Simulation summary

Crystal	System	Functional	Remark	Result
bare (110) face of RuAl	Si atom (bonded to 4 Br) of intact adsorbed SiBr4, adsorbed at an areal density of 1.00/nm²	RPBE ΔSCF on r²SCAN+rVV10 geometries	not checked against measurements; at best metastable, as a reacted form is lower	Si 2p3/2 binding energy shift relative to Si bonded to 4 Br in gas-phase SiBr4, with the work function of the adsorbate-free surface added -2.59 eV
dried amorphous SiO2, with strained, exposed Si and 1.4 free OH per nm²	Si atom (bonded to H and 3 C) of intact adsorbed SiHMe3, coverage 0.69 per nm²	HSE06 ΔSCF on r²SCAN+rVV10 geometries	not checked against measurements; one small patch, and a learned potential made the glass; the surface is metastable, as it has a lower form; at best metastable, as a reacted form is lower	core-level Si 2p3/2 binding-energy shift (relative to Si bonded to H and 3 C in gaseous SiHMe3) 1.15 eV
pristine Cu(111)	Si atom (bonded to 3 H and N) of intact adsorbed trisilylamine, adsorbed at an areal density of 1.14/nm²	RPBE ΔSCF on r²SCAN+rVV10 geometries	not checked against measurements	ΔEB(Si 2p3/2) relative to Si bound to 3 H and N in gaseous SiH3(NSi2H6), after adding the work function Φ of the adsorbate-free surface -1.38 eV
pristine Ru(0001)	Si atom (in C4H12N2Si; bonded to 2 N, and to 2 Ru of the surface) of reacted SiH2(NMe2)2 (split into C4H13N2Si (on Ru) and H (on Ru)), adsorbed at an areal density of 0.99/nm²	r²SCAN ΔSCF on r²SCAN+rVV10 geometries	not checked against measurements; other products may be lower	core-level Si 2p3/2 binding-energy shift (relative to Si bonded to 2 H and 2 N in gaseous SiH2(NMe2)2, after adding the adsorbate-free surface's work function) -1.21 eV; initial-state part of the Si 2p3/2 shift (relative to Si bonded to 2 H and 2 N in gaseous SiH2(NMe2)2, after adding the adsorbate-free surface's work function) 1.81 eV; final-state (screening) part of the Si 2p3/2 shift (relative to Si bonded to 2 H and 2 N in gaseous SiH2(NMe2)2, after adding the adsorbate-free surface's work function) -3.02 eV
pristine W(110)	Si atom (in SiH2; bonded to 2 H, and to 3 W of the surface) of the adsorbed product of the step SiH4 → SiH3* + H*, adsorbed at an areal density of 0.88/nm²	RPBE ΔSCF on r²SCAN+rVV10 geometries	not checked against measurements; the product may have lower forms	Si 2p3/2 binding energy shift relative to Si bonded to 4 H in gas-phase SiH4, with the work function of the adsorbate-free surface added -2.70 eV
β-Si3N4(0001) slab terminated by 6.0 NH2 and 6.0 NH per square nanometer of surface	Si atom (bonded to 2 H and 2 I, and to N of the surface) of intact adsorbed SiH2I2, adsorbed at an areal density of 0.67/nm²	r²SCAN ΔSCF on r²SCAN+rVV10 geometries	not checked against measurements	chemical shift of the silicon 2p3/2 binding energy relative to Si with 2 H and 2 I neighbours in SiH2I2 vapour -2.79 eV; ΔE_initial(Si 2p3/2) relative to Si bonded to 2 H and 2 I in SiH2I2(g) -1.70 eV; Si 2p3/2 binding energy shift due to final-state effects (reference: Si attached to 2 H and 2 I in an isolated SiH2I2 molecule) -1.09 eV
bare Rh(111)	Si atom (in SiH; bonded to H, and to 3 Rh of the surface) of reacted SiH2I2 (split into SiH (on Rh), H (on Rh) and 2 × I (on Rh)), coverage 1.01 per nm²	r²SCAN ΔSCF on r²SCAN+rVV10 geometries	not checked against measurements; other products may be lower	binding-energy shift ΔEB of the Si 2p3/2 level from that of Si bound to 2 H and 2 I in gaseous SiH2I2 after addition of the adsorbate-free surface's work function φ -3.85 eV; initial-state ΔBE of Si 2p3/2 (reference: Si bonded to 2 H and 2 I in SiH2I2 vapor, work function of the adsorbate-free surface added) -0.79 eV; final-state (screening) part of the Si 2p3/2 shift (relative to Si bonded to 2 H and 2 I in gaseous SiH2I2, after adding the adsorbate-free surface's work function) -3.06 eV
bare MgO(100)	Si atom (bonded to 3 H and N, and to O of the surface) of intact adsorbed SiH3(NiPr2), coverage 0.71 per nm²	HSE06 ΔSCF on r²SCAN+rVV10 geometries	not checked against measurements	Si 2p3/2 core-level shift with respect to gaseous SiH3(NiPr2) (its Si bound to 3 H and N) -1.31 eV
clean (0001)-oriented α-Al2O3 surface	Si atom (bonded to O and 3 C) of intact adsorbed SiMe3(OMe), adsorbed at an areal density of 0.73/nm²	r²SCAN ΔSCF on r²SCAN+rVV10 geometries	not checked against measurements; at best metastable, as a reacted form is lower	core-level Si 2p3/2 binding-energy shift (relative to Si bonded to O and 3 C in gaseous SiMe3(OMe)) 0.47 eV; initial-state part of the Si 2p3/2 shift (relative to Si bonded to O and 3 C in gaseous SiMe3(OMe)) 1.27 eV; final-state (screening) part of the Si 2p3/2 shift (relative to Si bonded to O and 3 C in gaseous SiMe3(OMe)) -0.80 eV
hydroxylated monoclinic ZrO2(-111), with 4.5 bridging OH per nm²	Si atom (in C4H12NSi; bonded to 2 H and N, and to O of the surface) of the adsorbed product of the step O-H* + SiH2(NEt2)2 → O-SiH2(NEt2)* + HNEt2, coverage 0.75 per nm²	r²SCAN ΔSCF on r²SCAN+rVV10 geometries	not checked against measurements; the product may have lower forms	core-level Si 2p3/2 binding-energy shift (relative to Si bonded to 2 H and 2 N in gaseous SiH2(NEt2)2) -0.01 eV; initial-state part of the Si 2p3/2 shift (relative to Si bonded to 2 H and 2 N in gaseous SiH2(NEt2)2) 1.04 eV; final-state (screening) part of the Si 2p3/2 shift (relative to Si bonded to 2 H and 2 N in gaseous SiH2(NEt2)2) -1.05 eV
adsorbate-free Ge(100) with buckled Ge-Ge dimers in a p(2×2) arrangement	Si atom (in Cl3Si; bonded to 3 Cl, and to Ge of the surface) of reacted SiCl4 (split into Cl3Si (on Ge) and Cl (on Ge)), adsorbed at an areal density of 0.78/nm²	PBEsol ΔSCF on r²SCAN+rVV10 geometries	not checked against measurements; other products may be lower	shift in Si 2p3/2 core ionisation energy relative to silicon attached to 4 Cl in SiCl4 gas -3.10 eV
non-crystalline InGaZnO4 carrying 6.9 OH per nm² of surface	Si atom (in Cl4Si2; bonded to 3 Cl and Si) of the adsorbed product of the step O-H* + O-Si(SiCl3)Cl2* → (O)2Si(SiCl3)Cl* + HCl (earlier: Si2Cl6 binds at O-H and loses Cl as HCl; SiCl3 = trichlorosilyl), adsorbed at an areal density of 0.86/nm²	PBEsol ΔSCF on r²SCAN+rVV10 geometries	not checked against measurements; one small patch, and a learned potential made the glass; the surface is metastable, as it has a lower form; the product may have lower forms	chemical shift ΔEb of the silicon 2p3/2 binding energy relative to silicon bonded to 3 chlorine atoms and to silicon in Si2Cl6 vapour -1.43 eV